[PBEsol on HSE06 geometries] HfO2 (Pca21), F on O's site next to Ti on Hf's site, charge 0, spin 1/2, on the O site with 3 Hf at a mean 2.10 Å, about C1 symmetry, nucleus: O with 1 Ti at 2.10 Å and 3 Hf at 2.12 to 2.23 Å, 2.1 Å from the atom with the most spin (remark: the electron may be partly the host's own): isotropic ¹⁷O hyperfine constant A_iso = 3.41 MHz, electron–nuclear dipolar coupling constant T for ¹⁷O (A∥ = A_iso + 2T) = -2.30 MHz, CQ(¹⁷O) = -0.89 MHz, spin density integrated over the atom's Voronoi cell = 0.019 electrons
[hybrid DFT (HSE06)] alpha-Al2O3 (R-3c), F on O's site next to Mg on Al's site, charge -1, spin 1/2, about C1 symmetry, nucleus: O with 4 Al at 1.85 to 2.02 Å, 2.02 Å from the atom with the most spin (remark: this charge is never the stable one): isotropic ¹⁷O hyperfine constant A_iso = -89.7 MHz, electron–nuclear dipolar coupling constant T for ¹⁷O (A∥ = A_iso + 2T) = -5.48 MHz, CQ(¹⁷O) = 2.41 MHz, nuclear quadrupole coupling asymmetry η = 0.45, spin density integrated over the atom's Voronoi cell = 0.047 electrons, s contribution to the site's PAW-sphere spin magnetisation = 0.009 electrons
[r2SCAN on HSE06 geometries] baddeleyite (ZrO2), Ga_Zr–F_O complex, charge +1, spin 1/2, on the O site with 3 Zr at a mean 2.09 Å, about C1 symmetry, nucleus: O with 1 Ga at 1.90 Å and 2 Zr at 2.10 to 2.15 Å, 2.67 Å from the atom with the most spin (remark: a lower, rearranged state exists; in a test radical the isotropic part was over 25% off the all-electron value): isotropic ¹⁷O hyperfine constant A_iso = -8.82 MHz, electron–nuclear dipolar coupling constant T for ¹⁷O (A∥ = A_iso + 2T) = -9.58 MHz
[hybrid DFT (HSE06)] ordered Hf0.5Zr0.5O2 (Pc), V_O–Sr_Hf complex, polar orthorhombic phase, Hf and Zr in alternate (001) planes, charge +1, spin 1/2, on the O site with 2 Hf and 1 Zr at a mean 2.11 Å, about C1 symmetry, nucleus: O with 2 Hf at 2.11 to 2.18 Å, 1 O at 2.20 Å and 1 Zr at 2.21 Å, 2.2 Å from the atom with the most spin (remark: this charge is never the stable one): isotropic ¹⁷O hyperfine constant A_iso = -63.3 MHz, electron–nuclear dipolar coupling constant T for ¹⁷O (A∥ = A_iso + 2T) = -77.3 MHz, CQ(¹⁷O) = -7.39 MHz, nuclear quadrupole coupling asymmetry η = 0.09, spin density integrated over the atom's Voronoi cell = 0.482 electrons, s contribution to the site's PAW-sphere spin magnetisation = 0.011 electrons